With Boltzmann equation in r2SCAN+rVV10, with W's mass set to 96, we obtain for W2SiS6 in P-3m1 (temperature: 300, mass of: W, mass: 96.0) a relative coherence contribution to the lattice thermal conductivity at room temperature (BTE, r2SCAN, one element's mass changed) of 0.00 %, a 4-phonon to total scattering rate ratio τ_4ph⁻¹/τ_tot⁻¹ for heat-carrying modes with one element's mass rescaled (phonon BTE, r2SCAN, 300 K) of 3.0 %, a Λ50 at room temperature (phonon BTE, r2SCAN, mass of one element changed) of 162.4 nm, a κL along a at room temperature (BTE, r2SCAN, one element's mass modified) of 93.81 W m-1 K-1, a b-axis lattice thermal conductivity at room temperature (BTE, r2SCAN) with the atomic mass of one element changed of 93.81 W m-1 K-1 and a κL along c at room temperature (r2SCAN BTE, mass of one atomic species changed) of 1.40 W m-1 K-1.
Calculations on ordered MoSe1.5S0.5 in P-6m2 (temperature: 300, mass of: Mo, mass: 183.8) with Boltzmann equation in r2SCAN+rVV10, with Mo's mass set to 183.8 yield a relative coherence contribution to the lattice thermal conductivity at room temperature (BTE, r2SCAN, one element's mass changed) of 0.07 %, a 4-phonon to total scattering rate ratio τ_4ph⁻¹/τ_tot⁻¹ for heat-carrying modes with one element's mass rescaled (phonon BTE, r2SCAN, 300 K) of 1.9 %, a Λ50 at room temperature (phonon BTE, r2SCAN, mass of one element changed) of 135.8 nm, a κL along a at room temperature (BTE, r2SCAN, one element's mass modified) of 52.30 W m-1 K-1, a b-axis lattice thermal conductivity at room temperature (BTE, r2SCAN) with the atomic mass of one element changed of 52.30 W m-1 K-1 and a κL along c at room temperature (r2SCAN BTE, mass of one atomic species changed) of 1.18 W m-1 K-1.
With Boltzmann equation in r2SCAN, with O's mass set to 24, we obtain for CaO (burnt lime) in P6_3/mmc (temperature: 300, grain: 20, mass of: O, mass: 24.0) a relative coherence contribution to the lattice thermal conductivity at room temperature (BTE, r2SCAN, one element's mass changed) of 0.39 %, a 4-phonon to total scattering rate ratio τ_4ph⁻¹/τ_tot⁻¹ for heat-carrying modes with one element's mass rescaled (phonon BTE, r2SCAN, 300 K) of 8.3 %, a Λ50 at room temperature (phonon BTE, r2SCAN, mass of one element changed) of 64.4 nm, a κL along a at room temperature (BTE, r2SCAN, one element's mass modified) of 34.08 W m-1 K-1, a b-axis lattice thermal conductivity at room temperature (BTE, r2SCAN) with the atomic mass of one element changed of 34.08 W m-1 K-1 and a κL along c at room temperature (r2SCAN BTE, mass of one atomic species changed) of 66.77 W m-1 K-1.
With Boltzmann equation in r2SCAN, with As's mass set to 209, we obtain for CsRb4GeAs3 in Pnma (temperature: 300, mass of: As, mass: 209.0) a relative coherence contribution to the lattice thermal conductivity at room temperature (BTE, r2SCAN, one element's mass changed) of 31.92 %, a 4-phonon to total scattering rate ratio τ_4ph⁻¹/τ_tot⁻¹ for heat-carrying modes with one element's mass rescaled (phonon BTE, r2SCAN, 300 K) of 12.7 %, a Λ50 at room temperature (phonon BTE, r2SCAN, mass of one element changed) of 10.2 nm, a κL along a at room temperature (BTE, r2SCAN, one element's mass modified) of 0.21 W m-1 K-1, a b-axis lattice thermal conductivity at room temperature (BTE, r2SCAN) with the atomic mass of one element changed of 0.38 W m-1 K-1 and a κL along c at room temperature (r2SCAN BTE, mass of one atomic species changed) of 0.28 W m-1 K-1.
With Boltzmann equation in r2SCAN+rVV10, with Cd's mass set to 200.6, we obtain for ordered Hg0.5Cd0.25Zn0.25S in I-42m (temperature: 300, mass of: Cd, mass: 200.6) a relative coherence contribution to the lattice thermal conductivity at room temperature (BTE, r2SCAN, one element's mass changed) of 17.65 %, a 4-phonon to total scattering rate ratio τ_4ph⁻¹/τ_tot⁻¹ for heat-carrying modes with one element's mass rescaled (phonon BTE, r2SCAN, 300 K) of 42.5 %, a Λ50 at room temperature (phonon BTE, r2SCAN, mass of one element changed) of 5.9 nm, a κL along a at room temperature (BTE, r2SCAN, one element's mass modified) of 0.81 W m-1 K-1, a b-axis lattice thermal conductivity at room temperature (BTE, r2SCAN) with the atomic mass of one element changed of 0.81 W m-1 K-1 and a κL along c at room temperature (r2SCAN BTE, mass of one atomic species changed) of 0.57 W m-1 K-1.
With Boltzmann equation in r2SCAN+rVV10, with Cu's mass set to 200, we obtain for Cu6As4S9 in P2_1 (temperature: 300, mass of: Cu, mass: 200.0) a relative coherence contribution to the lattice thermal conductivity at room temperature (BTE, r2SCAN, one element's mass changed) of 10.26 %, a 4-phonon to total scattering rate ratio τ_4ph⁻¹/τ_tot⁻¹ for heat-carrying modes with one element's mass rescaled (phonon BTE, r2SCAN, 300 K) of 8.0 %, a Λ50 at room temperature (phonon BTE, r2SCAN, mass of one element changed) of 88.7 nm, a κL along a at room temperature (BTE, r2SCAN, one element's mass modified) of 1.78 W m-1 K-1, a b-axis lattice thermal conductivity at room temperature (BTE, r2SCAN) with the atomic mass of one element changed of 1.83 W m-1 K-1 and a κL along c at room temperature (r2SCAN BTE, mass of one atomic species changed) of 1.59 W m-1 K-1.
With Boltzmann equation in r2SCAN, with Mg's mass set to 65.4, we obtain for ordered Mg0.25Zn0.75O in P-43m (temperature: 300, mass of: Mg, mass: 65.4) a relative coherence contribution to the lattice thermal conductivity at room temperature (BTE, r2SCAN, one element's mass changed) of 1.36 %, a 4-phonon to total scattering rate ratio τ_4ph⁻¹/τ_tot⁻¹ for heat-carrying modes with one element's mass rescaled (phonon BTE, r2SCAN, 300 K) of 10.2 %, a Λ50 at room temperature (phonon BTE, r2SCAN, mass of one element changed) of 120.5 nm, a κL along a at room temperature (BTE, r2SCAN, one element's mass modified) of 47.69 W m-1 K-1, a b-axis lattice thermal conductivity at room temperature (BTE, r2SCAN) with the atomic mass of one element changed of 47.69 W m-1 K-1 and a κL along c at room temperature (r2SCAN BTE, mass of one atomic species changed) of 47.69 W m-1 K-1.
With Boltzmann equation in r2SCAN, with Os's mass set to 101, we obtain for FeSi-type osmium monosilicide in P2_13 (temperature: 300, mass of: Os, mass: 101.0) a relative coherence contribution to the lattice thermal conductivity at room temperature (BTE, r2SCAN, one element's mass changed) of 1.00 %, a 4-phonon to total scattering rate ratio τ_4ph⁻¹/τ_tot⁻¹ for heat-carrying modes with one element's mass rescaled (phonon BTE, r2SCAN, 300 K) of 5.0 %, a Λ50 at room temperature (phonon BTE, r2SCAN, mass of one element changed) of 49.9 nm, a κL along a at room temperature (BTE, r2SCAN, one element's mass modified) of 18.81 W m-1 K-1, a b-axis lattice thermal conductivity at room temperature (BTE, r2SCAN) with the atomic mass of one element changed of 18.81 W m-1 K-1 and a κL along c at room temperature (r2SCAN BTE, mass of one atomic species changed) of 18.81 W m-1 K-1.